Computed values

crystal & space group & system & theory & remark & result \\
\hline
O-covered ZrN(100) at a coverage of 7.2 O atoms/nm², starting from the clean surface & - & cell area 0.84 nm² & RPBE//r²SCAN+rVV10 & a rebuilt layer, which a real surface needn't reach; the slab may be too thin & work function 3.84 eV; change in work function from the unmodified surface 1.71 eV \\
initially clean Rh(111) after adsorption of 5.4 N atoms per nm² & - & cell area 0.75 nm² & r²SCAN+rVV10 & r2SCAN+rVV10's magnetism here may be an artefact; this method missed its lab check on level shifts & work function 5.80 eV; change in work function from the unmodified surface 0.56 eV \\
an adlayer of atomic P on Al-terminated NiAl(100) & - & 1.0 nm² cell & rev-vdW-DF2 & - & work function (14.1 per nm²) 5.14 eV; mean Bader charge per adsorbate (14.1 per nm²) -0.57 e \\
Al$_2$Cu & I4/mcm & free-standing (110) nanofilm (thickness 3.11 nm), 29 atomic layers, Al termination on both faces, as-cut d$_{12}$ = 1.35 Å to the subsurface Al layer, ordered F overlayer on the top face, coverage 4.9 atoms nm⁻² & DFT (r2SCAN) & this method missed its lab check on elements' work functions & work function (mean of the top and bottom faces) 4.29 eV \\
AlNb$_3$ & Pm$\bar{3}$n & free-standing (110) nanofilm (thickness 0.64 nm), slab of 7 atomic layers cleaved to leave Nb 0.92 Å above the underlying Al plane on each face & PBEsol on rescaled r²SCAN geometries & this method missed its lab check on elements' work functions & work function 3.61 eV \\
N-covered (7.7 per nm²) rearranged C54-TiSi$_2$(001), starting from the bare surface & - & cell area 1.57 nm² & r²SCAN+rVV10 & a rebuilt layer, which a real surface needn't reach & work function 4.67 eV; change in work function from the unmodified surface 0.17 eV \\
Re & P63/mmc & free-standing 0.45 nm diameter [2-1-10] nanowire, 3 atoms per repeat & PBEsol on rescaled r²SCAN geometries & this method missed its lab check on elements' work functions & work function 4.60 eV \\